{"compound": "In2Te2S", "space_group": "Imm2", "method": "r2SCAN+rVV10", "B/G ratio": 1.76, "longitudinal elastic wave velocity (vl) [km s⁻¹]": 2.88, "transverse elastic wave velocity vt [km s⁻¹]": 1.64, "average speed of sound [km s⁻¹]": 1.82, "Debye temp. [K]": 170, "κ_min [W/mK]": 0.33}
{"compound": "TiSrSi2O7", "space_group": "C2", "method": "r2SCAN meta-GGA", "B/G ratio": 1.98, "longitudinal elastic wave velocity (vl) [km s⁻¹]": 7.98, "transverse elastic wave velocity vt [km s⁻¹]": 4.38, "average speed of sound [km s⁻¹]": 4.88, "Debye temp. [K]": 637, "κ_min [W/mK]": 1.8}
{"compound": "PdPtCuZn", "space_group": "F-43m", "method": "r2SCAN meta-GGA", "remark": "metallic, and in good metals electrons carry most of the heat", "B/G ratio": 2.97, "longitudinal elastic wave velocity (vl) [km s⁻¹]": 4.56, "transverse elastic wave velocity vt [km s⁻¹]": 2.20, "average speed of sound [km s⁻¹]": 2.47, "Debye temp. [K]": 308, "κ_min [W/mK]": 0.87}
{"compound": "RuGa2BiO8", "space_group": "Cmmm", "method": "r2SCAN meta-GGA", "B/G ratio": 2.21, "longitudinal elastic wave velocity (vl) [km s⁻¹]": 6.69, "transverse elastic wave velocity vt [km s⁻¹]": 3.55, "average speed of sound [km s⁻¹]": 3.97, "Debye temp. [K]": 531, "κ_min [W/mK]": 1.6}
{"compound": "Hf2CaTeO8", "space_group": "Cmmm", "method": "r2SCAN meta-GGA", "B/G ratio": 2.07, "longitudinal elastic wave velocity (vl) [km s⁻¹]": 6.58, "transverse elastic wave velocity vt [km s⁻¹]": 3.57, "average speed of sound [km s⁻¹]": 3.98, "Debye temp. [K]": 509, "κ_min [W/mK]": 1.4}
{"compound": "MoRb2O2S2", "space_group": "C2/c", "method": "r2SCAN+rVV10", "B/G ratio": 2.30, "longitudinal elastic wave velocity (vl) [km s⁻¹]": 3.01, "transverse elastic wave velocity vt [km s⁻¹]": 1.58, "average speed of sound [km s⁻¹]": 1.77, "Debye temp. [K]": 181, "κ_min [W/mK]": 0.41}
{"compound": "Hf2AsN", "space_group": "R3m", "method": "r2SCAN meta-GGA", "remark": "metallic, and in good metals electrons carry most of the heat", "B/G ratio": 1.51, "longitudinal elastic wave velocity (vl) [km s⁻¹]": 5.41, "transverse elastic wave velocity vt [km s⁻¹]": 3.21, "average speed of sound [km s⁻¹]": 3.55, "Debye temp. [K]": 426, "κ_min [W/mK]": 1.1}
{"compound": "C13H16Br2Zr", "space_group": "P-1", "method": "r2SCAN+rVV10", "B/G ratio": 1.94, "longitudinal elastic wave velocity (vl) [km s⁻¹]": 2.94, "transverse elastic wave velocity vt [km s⁻¹]": 1.63, "average speed of sound [km s⁻¹]": 1.81, "Debye temp. [K]": 245, "κ_min [W/mK]": 0.71}
{"compound": "Y4ZnSe2S", "space_group": "P2/m", "method": "r2SCAN meta-GGA", "remark": "metallic, and in good metals electrons carry most of the heat", "B/G ratio": 1.68, "longitudinal elastic wave velocity (vl) [km s⁻¹]": 4.99, "transverse elastic wave velocity vt [km s⁻¹]": 2.87, "average speed of sound [km s⁻¹]": 3.19, "Debye temp. [K]": 331, "κ_min [W/mK]": 0.73}
{"compound": "TaTi3S8", "space_group": "R-3m", "method": "r2SCAN+rVV10", "remark": "metallic, and in good metals electrons carry most of the heat", "B/G ratio": 1.83, "longitudinal elastic wave velocity (vl) [km s⁻¹]": 4.27, "transverse elastic wave velocity vt [km s⁻¹]": 2.40, "average speed of sound [km s⁻¹]": 2.67, "Debye temp. [K]": 294, "κ_min [W/mK]": 0.69}
{"compound": "Ti2MnPdPt2Al2", "space_group": "P-4m2", "method": "r2SCAN meta-GGA", "remark": "metallic, and in good metals electrons carry most of the heat", "B/G ratio": 3.49, "longitudinal elastic wave velocity (vl) [km s⁻¹]": 4.71, "transverse elastic wave velocity vt [km s⁻¹]": 2.15, "average speed of sound [km s⁻¹]": 2.42, "Debye temp. [K]": 294, "κ_min [W/mK]": 0.83}
{"compound": "Zn6La5Ca", "space_group": "Cmmm", "method": "r2SCAN meta-GGA", "remark": "metallic, and in good metals electrons carry most of the heat", "B/G ratio": 1.91, "longitudinal elastic wave velocity (vl) [km s⁻¹]": 3.65, "transverse elastic wave velocity vt [km s⁻¹]": 2.03, "average speed of sound [km s⁻¹]": 2.26, "Debye temp. [K]": 227, "κ_min [W/mK]": 0.49}
{"compound": "WVTi", "space_group": "Imma", "method": "r2SCAN meta-GGA", "remark": "metallic, and in good metals electrons carry most of the heat", "B/G ratio": 3.81, "longitudinal elastic wave velocity (vl) [km s⁻¹]": 5.14, "transverse elastic wave velocity vt [km s⁻¹]": 2.27, "average speed of sound [km s⁻¹]": 2.56, "Debye temp. [K]": 303, "κ_min [W/mK]": 0.85}
{"compound": "ZnMg2Ba", "space_group": "Cmcm", "method": "r2SCAN meta-GGA", "remark": "metallic, and in good metals electrons carry most of the heat", "B/G ratio": 1.63, "longitudinal elastic wave velocity (vl) [km s⁻¹]": 3.69, "transverse elastic wave velocity vt [km s⁻¹]": 2.14, "average speed of sound [km s⁻¹]": 2.38, "Debye temp. [K]": 229, "κ_min [W/mK]": 0.46}
{"compound": "CaLaNi2Si4", "space_group": "Amm2", "method": "r2SCAN meta-GGA", "remark": "metallic, and in good metals electrons carry most of the heat", "B/G ratio": 1.65, "longitudinal elastic wave velocity (vl) [km s⁻¹]": 6.30, "transverse elastic wave velocity vt [km s⁻¹]": 3.65, "average speed of sound [km s⁻¹]": 4.05, "Debye temp. [K]": 465, "κ_min [W/mK]": 1.1}
{"compound": "GaPt6Ba2P", "space_group": "R-3m", "method": "r2SCAN meta-GGA", "remark": "metallic, and in good metals electrons carry most of the heat", "B/G ratio": 3.93, "longitudinal elastic wave velocity (vl) [km s⁻¹]": 3.64, "transverse elastic wave velocity vt [km s⁻¹]": 1.59, "average speed of sound [km s⁻¹]": 1.79, "Debye temp. [K]": 193, "κ_min [W/mK]": 0.50}